{"formula": "the gas-phase ligand exchange Hf(CH3O)(CH3)3 + Al(CH3)3 → Hf(CH3)4 + Al(CH3O)(CH3)2", "xc": "ωB97X-D3(BJ)", "new Hf–C bond length in the first product [angstrom]": 2.22, "Mayer's bond order for the new hafnium-carbon bond in the first-listed product": 1.01, "Hirshfeld charge of Hf in the first product [e]": 0.80, "Al-O bond length in the second product (bond formed by the reaction) [angstrom]": 1.70, "Mayer bond order of the new Al-O bond in the second product": 1.14, "q(Al) (Hirshfeld, second product) [e]": 0.62}
{"formula": "gas-phase reaction HfCp2Cl2 + Si(NH2)4 → Hf(NH2)CpCl2 + Si(NH2)3(cyclo[CHCHCHCHCH])", "case": "second reactant: a molecular model of an amino group; surface modeled: silicon nitride", "xc": "ωB97X-D3(BJ)", "d(Hf-C) for the reacting bond of reactant 1 [angstrom]": 2.48, "Mayer bond order of the reacting Hf-C bond in the first reactant": 1.80, "first reactant's Hirshfeld charge on hafnium [e]": 0.51, "d(Si–N) of the reacting bond in the second reactant [angstrom]": 1.72, "Mayer bond order of the second reactant's reacting silicon–nitrogen bond": 1.18, "q_Hirshfeld(Si) in reactant 2 [e]": 0.46}